Relaxed structures from a DFT study of interstitial H near the interface of Al2O3 on Al0.25Ga0.75N(0001)

They can include metastable forms and reference structures, such as a clean host or a free molecule. Learned potentials proposed many of the starting structures, and made any amorphous part.

A periodic cell (Al71Ga56H5N75O79, net moment 1 μB), relaxed in r2SCAN:
286
Lattice="11.4785 0 0 -0.4415 11.47 0 -0.3357 -0.4538 23.5157" pbc="T T T"
N 3.515 0.898 0.028
N 5.605 3.184 0.052
N 2.554 3.993 0.111
N 10.977 4.787 0.132
N 7.88 5.495 0.079
N 0.817 10.089 0.075
N 0.377 1.68 0.204
N 8.754 2.398 0.174
N 4.729 6.291 0.202
N 6.943 8.594 0.186
N 3.97 9.336 0.247
N 6.556 0.169 0.318
N 1.756 7.079 0.275
N 10.066 7.838 0.329
N 9.129 10.921 0.334
Al 5.199 1.46 0.74
Ga 2.196 2.18 0.734
Ga 7.384 3.724 0.706
Ga 10.502 3.001 0.77
Ga 4.34 4.472 0.772
Ga 1.249 5.254 0.808
Ga 9.6 6.001 0.824
Ga 6.562 6.763 0.779
Al 3.507 7.579 0.84
Ga 2.584 10.623 0.76
Ga 10.971 11.336 0.812
Al 8.303 0.717 0.89
Ga 0.376 8.351 0.858
Ga 8.688 9.088 0.9
Al 5.686 9.838 0.858
N 5.184 1.395 2.675
N 2.165 2.169 2.703
N 10.53 2.969 2.716
N 7.41 3.726 2.695
N 4.327 4.489 2.726
N 6.535 6.797 2.733
N 3.41 7.561 2.727
N 5.673 9.893 2.744
N 2.565 10.67 2.719
N 8.251 0.682 2.766
N 1.256 5.303 2.757
N 9.627 6.012 2.772
N 0.408 8.304 2.796
N 8.737 9.088 2.816
N 10.959 11.371 2.753
Al 6.513 0.182 3.343
Al 3.455 0.932 3.338
Ga 5.65 3.194 3.326
Ga 2.561 3.975 3.348
Ga 3.881 9.364 3.345
Ga 0.377 1.695 3.36
Ga 8.747 2.474 3.361
Ga 10.966 4.746 3.385
Ga 7.843 5.504 3.362
Ga 4.764 6.285 3.35
Al 1.697 7.044 3.375
Ga 10.082 7.806 3.385
Ga 6.962 8.578 3.403
Ga 0.821 10.115 3.395
Ga 9.174 10.889 3.394
N 6.525 0.178 5.24
N 3.412 0.895 5.251
N 0.32 1.721 5.314
N 8.789 2.476 5.315
N 5.65 3.213 5.28
N 2.551 3.974 5.296
N 10.935 4.704 5.34
N 7.816 5.544 5.312
N 4.802 6.313 5.306
N 1.674 7.033 5.27
N 10.041 7.837 5.331
N 3.846 9.386 5.294
N 0.834 10.125 5.338
N 9.177 10.837 5.343
N 6.993 8.559 5.352
Ga 8.288 0.679 5.923
Ga 5.181 1.429 5.904
Ga 2.105 2.189 5.945
Al 10.51 2.957 5.948
Ga 7.42 3.733 5.919
Ga 4.326 4.506 5.891
Ga 1.23 5.253 5.949
Ga 9.612 6.023 5.918
Al 6.535 6.805 5.91
Ga 3.437 7.58 5.914
Ga 0.354 8.324 5.931
Al 8.738 9.083 5.925
Ga 5.638 9.866 5.913
Al 2.559 10.63 5.921
Ga -0.083 -0.085 5.956
N 4.271 4.495 7.829
N 6.533 6.805 7.796
N 8.749 9.094 7.816
N 2.573 10.605 7.818
N -0.057 -0.053 7.909
N 8.283 0.705 7.878
N 5.161 1.446 7.852
N 2.061 2.225 7.92
N 10.497 2.903 7.856
N 7.437 3.699 7.87
N 1.253 5.223 7.92
N 9.617 6.008 7.856
N 3.437 7.622 7.864
N 0.349 8.312 7.875
N 5.585 9.874 7.859
Ga 5.626 3.236 8.443
Ga 4.758 6.297 8.417
Ga 6.96 8.616 8.439
Ga 6.501 0.19 8.5
Ga 3.397 0.918 8.51
Al 0.33 1.687 8.533
Al 8.746 2.447 8.459
Al 2.574 3.969 8.475
Ga 10.908 4.72 8.502
Ga 7.841 5.523 8.468
Ga 1.682 7.051 8.496
Ga 10.055 7.791 8.494
Al 3.857 9.377 8.472
Ga 0.812 10.093 8.523
Ga 9.193 10.88 8.484
N 8.764 2.466 10.341
N 4.761 6.275 10.338
N 5.594 3.272 10.38
N 2.647 3.98 10.383
N 7.808 5.536 10.415
N 10.05 7.757 10.432
N 6.927 8.695 10.372
N 3.849 9.413 10.369
N 9.204 10.877 10.421
N 6.452 0.203 10.46
N 3.365 0.887 10.479
N 0.295 1.682 10.477
N 10.872 4.698 10.473
N 1.692 7.027 10.462
N 0.851 10.043 10.479
Ga 7.396 3.717 10.916
Ga 1.231 5.205 10.882
Ga 5.119 1.514 11.033
Ga 2.077 2.227 11.048
Al 10.447 2.929 11.027
Al 4.37 4.561 10.995
Ga 6.497 6.863 10.956
Ga 3.486 7.596 10.973
Ga 8.74 9.104 10.987
Al 5.588 9.906 10.993
Ga 8.276 0.676 11.05
Ga 0.331 8.254 11.115
Al 2.543 10.597 11.112
Ga -0.073 -0.19 11.154
Ga 9.537 6.014 11.175
H 8.318 0.656 12.578
O 1.171 4.998 12.715
O 6.574 7.331 12.725
O 5.322 9.904 12.735
O 7.314 3.373 12.751
O 4.702 4.756 12.767
O 3.847 7.474 12.782
O 9.038 8.938 12.804
O 4.725 2.024 12.854
O 10.389 2.988 12.851
O -0.285 10.697 12.928
O 2.571 10.787 12.916
O 1.866 2.434 12.959
O 8.983 6.092 13.006
O 0.192 7.826 12.975
Al 5.67 3.39 13.636
Al 0.509 3.559 13.615
Al 8.135 7.633 13.551
Al 8.743 2.862 13.733
Al 5.304 8.281 13.699
Al 3.955 6.035 13.817
Al 0.83 6.384 13.772
Al 4.15 10.725 13.84
Al 10.554 9.151 13.924
Al 3.297 2.164 13.979
Al 1.08 11.098 14.158
O 8.617 1.272 14.561
O -0.364 5.382 14.608
O 2.379 6.187 14.683
O 5.501 0.4 14.839
Al 9.333 5.706 14.797
O 6.945 8.55 14.757
O 0.351 0.8 14.934
O 4.119 3.515 14.875
O 5.088 6.762 14.921
O 4.23 9.295 14.869
O 3.054 0.729 15.02
O 9.593 7.599 14.97
O 0.639 9.527 14.974
O 6.667 2.921 15.093
O 9.028 3.946 15.051
O 9.423 10.18 15.082
Al 10.087 0.429 15.172
O 0.83 3.351 15.342
Al 7.006 1.091 15.437
O 7.516 5.843 15.527
Al 7.973 9.545 15.847
Al 6.5 7.226 16.008
Al 7.5 4.133 16.179
Al -0.109 4.729 16.319
Al 4.465 0.768 16.381
Al 0.449 1.923 16.397
O 7.247 11.021 16.417
Al 2.321 6.394 16.457
Al 4.327 3.861 16.61
Al 4.003 9.03 16.559
O 10.218 1.321 16.672
Al 1.017 9.357 16.736
O 9.751 5.705 16.802
O 2.47 8.147 16.756
Al 9.69 7.506 16.883
H 1.667 0.128 17.014
O 0.747 6.066 16.972
O 8.003 8.17 16.977
O 6.13 1.353 17.052
O 5.93 4.414 17.237
O 5.303 7.944 17.221
O 3.799 2.28 17.253
O 3.273 5.144 17.312
O 10.856 8.812 17.311
O 3.958 10.66 17.317
O -0.148 3.352 17.524
O 1.398 0.94 17.636
O 8.508 3.705 17.668
Al 7.148 0.302 17.946
Al 9.618 2.368 17.939
Al 9.104 5.268 18.531
O 1.659 9.789 18.553
O 8.499 1.105 18.666
O 9.744 7.129 18.853
Al 5.097 7.566 18.944
Al 3.54 2.301 19.017
Al 5.963 4.571 19.045
Al 10.287 9.171 18.988
O 5.878 10.715 19.103
Al 1.527 -0.131 19.19
O 2.166 3.5 19.214
Al 2.938 5.216 19.226
O 8.685 10.018 19.213
Al 4.026 10.536 19.202
Al 0.297 3.381 19.325
O 4.688 5.895 19.319
O 3.778 8.68 19.318
O -0.619 10.883 19.265
O 10.642 2.009 19.432
O 10.668 4.837 19.44
O 1.704 6.529 19.4
O 3.334 0.563 19.451
Al 9.855 0.364 19.573
O 4.971 3.185 19.606
O 7.577 5.139 19.583
Al 1.962 8.327 19.57
Al -0.167 6.558 19.677
Al 7.1 9.616 19.721
O 6.524 8.007 19.805
O 0.12 8.388 19.991
O 1.582 -0.323 21.089
O 0.567 3.54 21.202
O 3.084 5.013 21.157
O 3.956 10.542 21.172
O 9.326 0.527 21.303
O 6.752 1.951 21.279
O 3.457 2.209 21.387
O 10.812 6.252 21.447
O 2.052 8.57 21.385
Al 5.312 2.865 21.514
O 8.965 3.752 21.475
O 5.843 4.689 21.472
Al 7.631 5.054 21.528
O 7.233 9.687 21.497
Al 3.186 0.381 21.591
O 8.038 6.847 21.614
O 4.846 7.555 21.608
O 10.025 9.189 21.638
Al 0.477 9.506 21.643
Al 2.262 3.55 21.747
Al 10.614 4.451 21.747
Al 8.373 2.025 21.799
Al 4.495 5.81 21.847
Al 6.643 7.994 21.754
Al 3.686 8.919 21.892
Al 9.652 7.449 22.017
Al 8.754 10.389 22.031
H 0.034 1.199 22.698
H 6.257 -0.294 22.808
H 1.384 6.654 22.77

A periodic cell (Al71Ga56H5N75O79, charge -1), relaxed in r2SCAN:
286
Lattice="11.4785 0 0 -0.4415 11.47 0 -0.3357 -0.4538 23.5157" pbc="T T T"
N 3.527 0.894 0.008
N 5.6 3.181 0.049
N 2.562 4.005 0.088
N 10.97 4.795 0.078
N 7.868 5.5 0.086
N 0.821 10.073 0.095
N 0.38 1.678 0.188
N 8.75 2.401 0.158
N 6.946 8.595 0.197
N 6.558 0.163 0.324
N 4.742 6.299 0.251
N 1.757 7.078 0.286
N 10.063 7.834 0.33
N 3.964 9.319 0.284
N 9.133 10.921 0.336
Al 5.199 1.46 0.725
Ga 2.209 2.189 0.687
Ga 10.505 3.016 0.729
Ga 7.373 3.723 0.685
Ga 4.336 4.465 0.762
Ga 1.238 5.243 0.771
Ga 9.604 5.987 0.798
Ga 6.57 6.766 0.797
Ga 2.588 10.631 0.754
Ga 10.977 11.338 0.8
Al 8.304 0.722 0.877
Al 3.501 7.569 0.866
Ga 0.373 8.338 0.863
Ga 8.692 9.088 0.898
Al 5.685 9.836 0.864
N 5.183 1.393 2.673
N 2.165 2.171 2.682
N 10.528 2.971 2.694
N 7.408 3.726 2.691
N 4.324 4.489 2.729
N 1.25 5.301 2.743
N 2.563 10.672 2.722
N 10.959 11.372 2.748
N 8.251 0.683 2.759
N 9.626 6.01 2.763
N 6.537 6.801 2.752
N 3.405 7.558 2.751
N 0.403 8.301 2.803
N 8.737 9.089 2.818
N 5.673 9.893 2.753
Al 6.512 0.185 3.336
Al 3.451 0.937 3.325
Ga 0.379 1.701 3.337
Ga 8.748 2.477 3.343
Ga 5.648 3.194 3.314
Ga 2.554 3.974 3.329
Ga 3.878 9.366 3.344
Ga 10.964 4.745 3.369
Ga 7.846 5.501 3.355
Ga 4.763 6.281 3.35
Al 1.69 7.037 3.373
Ga 10.077 7.801 3.378
Ga 6.963 8.581 3.406
Ga 0.819 10.115 3.387
Ga 9.174 10.892 3.384
N 6.522 0.179 5.238
N 3.407 0.899 5.246
N 0.315 1.723 5.302
N 8.786 2.477 5.307
N 5.647 3.215 5.276
N 2.544 3.976 5.288
N 10.931 4.704 5.335
N 7.815 5.544 5.312
N 4.798 6.314 5.311
N 1.668 7.032 5.272
N 10.036 7.836 5.33
N 3.843 9.387 5.298
N 0.829 10.125 5.337
N 9.174 10.837 5.341
N 6.991 8.562 5.359
Ga -0.086 -0.081 5.946
Ga 8.287 0.681 5.915
Ga 5.176 1.432 5.893
Ga 2.099 2.193 5.934
Al 10.506 2.957 5.937
Ga 7.416 3.733 5.91
Ga 4.319 4.507 5.882
Ga 1.224 5.253 5.944
Ga 9.609 6.024 5.915
Al 6.532 6.805 5.907
Ga 3.431 7.58 5.911
Ga 0.349 8.324 5.927
Al 8.737 9.083 5.924
Ga 5.635 9.869 5.91
Al 2.554 10.633 5.914
N 5.155 1.449 7.844
N 10.49 2.904 7.849
N 4.261 4.498 7.823
N 6.528 6.807 7.797
N 8.749 9.091 7.82
N 2.567 10.609 7.812
N -0.062 -0.051 7.904
N 8.278 0.705 7.875
N 2.051 2.23 7.914
N 7.43 3.702 7.865
N 1.245 5.228 7.92
N 9.613 6.013 7.858
N 3.429 7.624 7.867
N 0.343 8.313 7.875
N 5.581 9.877 7.858
Ga 5.617 3.24 8.434
Ga 4.752 6.297 8.415
Ga 6.957 8.618 8.437
Ga 6.493 0.195 8.495
Ga 3.39 0.924 8.499
Al 0.321 1.688 8.529
Al 8.738 2.449 8.451
Al 2.564 3.973 8.471
Ga 10.9 4.72 8.498
Ga 7.837 5.524 8.465
Ga 1.673 7.056 8.504
Ga 10.056 7.791 8.507
Al 3.852 9.38 8.466
Ga 0.807 10.093 8.517
Ga 9.189 10.879 8.482
N 8.749 2.467 10.333
N 4.754 6.276 10.337
N 5.578 3.281 10.37
N 2.635 3.988 10.377
N 7.804 5.538 10.414
N 6.924 8.698 10.371
N 3.846 9.419 10.363
N 9.199 10.872 10.42
N 6.441 0.211 10.456
N 3.353 0.895 10.464
N 0.279 1.68 10.476
N 10.861 4.695 10.465
N 1.68 7.036 10.478
N 10.055 7.756 10.454
N 0.848 10.044 10.472
Ga 7.379 3.718 10.911
Ga 1.217 5.207 10.885
Ga 8.268 0.677 11.042
Ga 5.103 1.524 11.031
Ga 2.065 2.233 11.043
Al 10.429 2.93 11.028
Al 4.355 4.564 10.999
Ga 6.492 6.864 10.955
Ga 3.482 7.602 10.97
Ga 8.734 9.101 10.999
Al 5.584 9.912 10.988
Ga -0.077 -0.197 11.15
Al 2.539 10.607 11.1
Ga 9.53 6.006 11.186
Ga 0.329 8.269 11.157
H 8.321 0.645 12.568
O 7.271 3.381 12.739
O 1.125 5.001 12.71
O 6.59 7.327 12.721
O 5.332 9.909 12.731
O 4.684 2.051 12.834
O 10.34 3.001 12.841
O 4.665 4.763 12.777
O 3.861 7.493 12.771
O 9.04 8.933 12.816
O 1.846 2.448 12.937
O -0.255 10.63 12.909
O 2.568 10.802 12.895
O 8.996 6.085 13.021
O 0.215 7.868 13.055
Al 5.628 3.397 13.649
Al 0.465 3.554 13.625
Al 8.148 7.618 13.566
Al 8.688 2.869 13.734
Al 5.322 8.283 13.695
Al 3.946 6.06 13.814
Al 0.797 6.364 13.796
Al 4.131 10.71 13.821
Al 10.545 9.18 13.947
Al 3.263 2.176 13.983
Al 1.489 -0.258 14.14
O 8.536 1.269 14.539
O -0.381 5.335 14.615
O 0.207 0.918 14.716
O 2.369 6.209 14.658
O 5.391 0.439 14.821
Al 9.329 5.685 14.84
O 6.952 8.539 14.752
O 4.103 3.481 14.908
O 5.09 6.775 14.907
O 4.231 9.29 14.854
O 2.94 0.745 14.999
O 9.598 7.594 14.996
Al 10.019 0.459 15.134
O 6.644 2.923 15.076
O 8.989 3.934 15.054
O 0.683 9.748 15.134
O 9.413 10.194 15.081
O 0.873 3.362 15.333
Al 6.918 1.093 15.41
O 7.504 5.841 15.546
Al 7.965 9.541 15.846
Al 6.492 7.226 16.013
Al 7.457 4.124 16.194
Al 0.457 1.874 16.309
O 7.159 11.002 16.348
Al 4.359 0.797 16.417
Al -0.084 4.696 16.355
Al 2.317 6.413 16.433
Al 4.003 9.042 16.548
O 10.211 1.3 16.646
Al 4.251 3.829 16.67
O 2.451 8.176 16.721
O 9.75 5.67 16.813
Al 0.972 9.273 16.805
O 0.723 6.117 16.907
Al 9.661 7.47 16.939
H 1.35 0.739 17.046
O 6.049 1.351 17.028
O 7.984 8.17 16.983
O 5.889 4.376 17.237
O 5.294 7.961 17.209
O 3.648 2.264 17.308
O 3.296 5.225 17.269
O 10.809 8.812 17.315
O 3.916 10.659 17.289
O -0.128 3.294 17.522
O 8.478 3.692 17.655
Al 7.087 0.285 17.884
Al 9.592 2.361 17.911
O 1.559 9.882 18.431
O 8.453 1.042 18.569
Al 9.118 5.205 18.569
O 9.751 7.093 18.848
Al 5.091 7.596 18.936
Al 5.915 4.543 19.046
Al 10.305 9.246 18.994
Al 3.241 2.285 19.12
O 5.91 10.669 19.06
Al 2.953 5.374 19.247
O 8.697 10.002 19.224
Al 4.115 10.536 19.219
O -0.647 10.963 19.226
Al 1.503 -0.05 19.302
O 1.492 1.669 19.276
Al 0.419 3.124 19.345
O 2.198 3.832 19.282
O 4.697 5.935 19.308
O 1.699 6.652 19.328
O 3.748 8.722 19.261
O 3.545 0.469 19.542
O 10.384 2.113 19.491
O 10.686 4.799 19.494
Al 1.941 8.42 19.545
Al 9.8 0.409 19.562
O 4.883 3.191 19.596
O 7.547 5.117 19.578
Al -0.155 6.548 19.66
Al 7.124 9.603 19.724
O 6.514 8.01 19.807
O 0.118 8.448 19.98
O 1.204 11.027 21.118
O 0.554 3.47 21.241
O 3.046 5.151 21.241
O 9.282 0.514 21.299
O 6.738 1.967 21.259
O 4.052 10.474 21.253
O 3.432 2.229 21.372
Al 5.274 2.865 21.431
O 10.842 6.287 21.437
O 2.068 8.529 21.379
Al 3.251 0.351 21.524
O 8.93 3.774 21.483
O 5.819 4.696 21.478
Al 7.606 5.052 21.517
O 7.244 9.675 21.499
Al 10.612 4.449 21.612
O 8.036 6.843 21.611
O 4.857 7.556 21.623
Al 2.254 3.607 21.683
O 10.032 9.184 21.657
Al 0.494 9.459 21.673
Al 8.362 2.041 21.771
Al 6.643 7.993 21.759
Al 4.499 5.825 21.904
Al 3.684 8.89 21.936
Al 9.653 7.443 22.013
Al 8.759 10.385 22.03
H 0.042 1.208 22.681
H 6.24 -0.315 22.812
H 1.405 6.655 22.78

A periodic cell (Al71Ga56H5N75O79, charge -1), relaxed in r2SCAN:
286
Lattice="11.4785 0 0 -0.4415 11.47 0 -0.3357 -0.4538 23.5157" pbc="T T T"
N 3.534 0.912 0.064
N 5.63 3.18 0.098
N 2.558 4.007 0.137
N 10.991 4.794 0.062
N 7.888 5.49 0.095
N 0.832 10.113 0.093
N 0.39 1.69 0.211
N 8.764 2.393 0.175
N 6.968 8.574 0.202
N 3.971 9.318 0.189
N 6.569 0.16 0.317
N 4.748 6.279 0.263
N 1.766 7.087 0.272
N 10.097 7.847 0.289
N 9.165 10.9 0.308
Al 5.216 1.46 0.749
Ga 2.212 2.189 0.733
Ga 10.517 3.022 0.731
Ga 7.396 3.718 0.71
Ga 2.625 10.622 0.736
Ga 4.347 4.456 0.787
Ga 1.243 5.262 0.78
Ga 9.627 5.998 0.776
Ga 6.578 6.755 0.797
Al 3.516 7.587 0.828
Ga 0.397 8.362 0.837
Al 5.68 9.821 0.813
Ga 10.99 11.354 0.81
Al 8.323 0.701 0.862
Ga 8.711 9.075 0.881
N 5.196 1.393 2.693
N 2.169 2.174 2.716
N 10.535 2.977 2.701
N 7.421 3.726 2.712
N 9.637 6.018 2.75
N 3.414 7.565 2.73
N 5.675 9.889 2.724
N 2.576 10.67 2.718
N 8.263 0.675 2.751
N 4.331 4.487 2.752
N 1.254 5.31 2.751
N 6.544 6.795 2.755
N 0.412 8.311 2.789
N 8.748 9.087 2.808
N 10.964 11.379 2.758
Al 6.521 0.176 3.325
Al 3.46 0.933 3.329
Ga 0.38 1.707 3.348
Ga 8.757 2.471 3.342
Ga 5.658 3.194 3.326
Ga 2.558 3.982 3.339
Ga 4.766 6.286 3.343
Ga 3.888 9.366 3.333
Ga 10.968 4.752 3.368
Ga 7.859 5.505 3.354
Al 1.699 7.048 3.361
Ga 10.09 7.806 3.369
Ga 6.967 8.583 3.385
Ga 0.831 10.119 3.379
Ga 9.181 10.887 3.381
N 6.525 0.177 5.234
N 3.41 0.899 5.254
N 0.315 1.729 5.314
N 8.788 2.477 5.313
N 5.649 3.216 5.291
N 2.546 3.981 5.299
N 10.931 4.709 5.337
N 7.819 5.548 5.317
N 4.799 6.317 5.311
N 1.67 7.037 5.268
N 10.037 7.839 5.328
N 6.991 8.565 5.347
N 3.846 9.389 5.294
N 0.831 10.129 5.336
N 9.173 10.839 5.341
Ga -0.087 -0.078 5.94
Ga 8.284 0.683 5.913
Ga 5.181 1.43 5.895
Ga 2.103 2.196 5.935
Al 10.505 2.965 5.941
Ga 7.419 3.737 5.913
Ga 4.321 4.511 5.886
Ga 1.223 5.256 5.94
Ga 9.611 6.027 5.915
Al 6.532 6.81 5.901
Ga 3.435 7.583 5.904
Ga 0.35 8.327 5.918
Al 8.732 9.085 5.913
Ga 5.637 9.868 5.905
Al 2.558 10.634 5.911
N 4.257 4.502 7.834
N 6.523 6.814 7.797
N 8.734 9.098 7.812
N 2.564 10.61 7.815
N -0.07 -0.044 7.904
N 8.268 0.715 7.878
N 5.152 1.449 7.854
N 2.051 2.234 7.919
N 10.486 2.917 7.857
N 7.426 3.708 7.874
N 1.241 5.225 7.921
N 9.61 6.013 7.864
N 3.427 7.626 7.862
N 0.336 8.312 7.873
N 5.575 9.88 7.859
Ga 5.612 3.243 8.438
Ga 4.749 6.302 8.417
Ga 6.945 8.623 8.441
Ga 6.486 0.193 8.504
Ga 3.385 0.927 8.5
Al 0.319 1.7 8.52
Al 8.735 2.457 8.456
Al 2.561 3.975 8.48
Ga 10.902 4.729 8.512
Ga 7.829 5.532 8.466
Ga 1.674 7.049 8.486
Ga 10.038 7.799 8.488
Al 3.848 9.378 8.465
Ga 0.799 10.098 8.498
Ga 9.175 10.887 8.465
N 8.751 2.479 10.344
N 4.746 6.283 10.342
N 5.569 3.282 10.38
N 2.626 3.986 10.396
N 7.79 5.549 10.418
N 10.022 7.773 10.438
N 6.903 8.708 10.383
N 3.831 9.411 10.366
N 9.174 10.886 10.405
N 6.429 0.205 10.475
N 3.342 0.893 10.474
N 0.276 1.699 10.466
N 10.863 4.712 10.498
N 1.68 7.023 10.455
N 0.825 10.048 10.459
Ga 7.372 3.728 10.904
Ga 1.222 5.21 10.923
Ga 8.255 0.689 11.042
Ga 5.094 1.522 11.036
Al 10.433 2.941 11.042
Al 4.35 4.574 11.01
Ga 6.477 6.872 10.974
Ga 3.469 7.595 10.985
Ga 8.71 9.119 10.985
Al 5.556 9.91 11.024
Ga -0.099 -0.165 11.095
Ga 2.056 2.233 11.058
Ga 0.322 8.248 11.066
Al 2.522 10.597 11.08
Ga 9.515 6.025 11.186
H 8.317 0.673 12.572
O 7.273 3.383 12.734
O 6.544 7.362 12.737
O 4.681 2.04 12.847
O 4.662 4.783 12.781
O 1.213 5.019 12.771
O 3.782 7.46 12.8
O 8.996 8.99 12.832
O 5.242 9.894 12.764
O 10.37 2.991 12.868
O 0.166 7.811 12.943
O -0.352 10.768 12.885
O 2.514 10.765 12.876
O 1.815 2.413 12.98
O 8.97 6.126 13.009
Al 5.626 3.406 13.634
Al 8.098 7.65 13.59
Al 8.691 2.875 13.719
Al 0.481 3.588 13.682
Al 5.244 8.279 13.733
Al 0.822 6.404 13.829
Al 10.571 9.133 13.771
Al 3.882 6.041 13.873
Al 4.056 10.702 13.884
Al 3.265 2.16 13.989
Al 1.067 11.16 14.06
O 8.589 1.282 14.568
O -0.381 5.356 14.611
O 5.457 0.385 14.83
Al 9.297 5.715 14.816
O 2.327 6.28 14.803
O 6.926 8.588 14.77
O 4.074 3.531 14.855
O 5.062 6.779 14.916
O 4.1 9.26 14.908
O 0.573 9.567 14.851
O 3.015 0.665 14.96
O 0.353 0.759 15.024
O 8.981 3.949 15.028
O 9.537 7.627 14.986
O 6.635 2.906 15.069
Al 10.058 0.539 15.194
O 9.567 10.23 15.292
Al 6.955 1.078 15.444
O 0.813 3.309 15.405
O 7.463 5.853 15.483
Al 7.977 9.511 15.911
Al 6.449 7.236 16.03
Al 7.455 4.142 16.164
Al -0.224 10.015 16.324
Al 4.437 0.732 16.397
Al -0.171 4.713 16.351
O 7.224 11.004 16.398
Al 0.491 1.907 16.603
Al 4.277 3.865 16.6
Al 2.244 6.417 16.633
Al 3.888 8.998 16.631
O 10.24 1.252 16.764
O 9.673 5.646 16.765
O 6.086 1.332 17.038
Al 9.547 7.411 17.015
O 7.892 8.106 16.998
O 0.633 6.062 17.056
H 0.678 11.015 17.085
O 3.736 2.258 17.168
O 5.894 4.407 17.197
O 2.566 8.021 17.239
O 5.287 7.974 17.237
O 3.23 5.101 17.319
O 3.889 10.658 17.306
O 10.474 8.884 17.355
O -0.299 3.369 17.528
O 8.427 3.669 17.652
Al 7.05 0.245 17.953
Al 9.526 2.345 17.969
O 1.292 1.533 18.257
O 8.415 1.044 18.637
Al 9.098 5.166 18.596
O 9.676 6.953 18.848
Al 3.417 2.331 18.925
Al 5.941 4.535 19.018
Al 5.123 7.56 18.959
O 1.995 10.039 18.978
Al 10.252 9.222 19.105
O 5.789 10.673 19.104
Al 3.79 10.511 19.248
Al 1.512 0.016 19.255
Al 0.375 3.144 19.27
O 2.205 3.614 19.296
Al 2.991 5.229 19.302
O 4.726 5.881 19.298
Al 1.989 8.309 19.334
O 8.637 10.025 19.282
O -0.631 10.912 19.298
O 1.751 6.475 19.415
O 10.436 2.047 19.495
O 10.688 4.722 19.519
O 3.853 8.611 19.54
Al 9.79 0.366 19.584
O 3.416 0.705 19.577
O 4.908 3.188 19.56
O 7.551 5.067 19.6
Al -0.107 6.489 19.572
O 0.16 8.306 19.674
O 6.56 7.985 19.824
Al 7.027 9.635 19.766
O 1.534 -0.17 21.193
O 0.589 3.385 21.209
O 3.101 5.047 21.234
O 3.911 10.552 21.227
O 9.292 0.502 21.319
O 6.742 1.958 21.278
O 10.886 6.252 21.391
O 1.962 8.541 21.352
O 3.502 2.267 21.525
Al 5.287 2.859 21.486
O 8.954 3.742 21.485
O 5.838 4.66 21.504
Al 7.626 5.024 21.536
O 10.113 9.168 21.514
O 7.244 9.656 21.535
Al 3.213 0.443 21.592
Al 10.648 4.419 21.583
O 8.08 6.814 21.613
O 4.893 7.505 21.665
Al 3.646 8.861 21.742
Al 0.571 9.607 21.675
Al 8.367 2.022 21.793
Al 2.271 3.561 21.753
Al 6.67 7.953 21.761
Al 4.52 5.791 21.919
Al 9.716 7.414 21.964
Al 8.791 10.349 22
H 0.081 1.204 22.705
H 6.242 -0.293 22.805
H 1.395 6.68 22.765
